Simulation summary

Compound; Symmetry; Case; Method; Remark; Result
NiMg₂Sr; Cmcm, no. 63; -; PET-OMat-S (machine-learned potential); -; energy of formation -0.1 eV/atom
K2LaRuO6; Fm-3m; -; MACE-MPA-0 (machine-learned potential); -; volume 16 Å³/atom
Ru₆W; Immm, no. 71; -; PBEsol; -; volume 14 Å³/atom
A-type yttrium oxide; -; -2.4% [1-100] uniaxial strain; PBEsol; -; "hole mass (harmonic mean over directions) 0.868 m_e; energy relative to the unstrained cell 2.489 meV/atom; uniaxial stress, positive in tension -2.562 GPa"
ScHf₂N; P6₃/mmc, no. 194; -; MACE-MPA-0 (machine-learned potential); -; energy of formation -0.9 eV/atom
Cu₄Co₂Al; P1, no. 1; -; r2SCAN; -; energy of formation 0.0 eV/atom
In₂LiSe₃I; Cm, no. 8; -; PET-OMAD-S (machine-learned potential); without LO-TO splitting; top optical phonon 339 cm-1
Zn₈PbHgSe₆Te₄; C2, no. 5; -; r2SCANh; -; theoretical smallest direct gap 1.696 eV